CaGa5 [P6/mmm] by LDA → K_0 57 GPa, shear modulus 4 GPa, modulus of elasticity in tension 11 GPa